L21 NbNi2Al
functional: r2SCAN
density of states within about 0.2 eV of the Fermi level: 0.590 states/eV per atom
mean Fermi velocity: 3.418 10⁵ m/s

tetragonal LaSbTe [No. 129]
functional: PBEsol
remark: doubtful
density of states within about 0.2 eV of the Fermi level: 0.230 states/eV per atom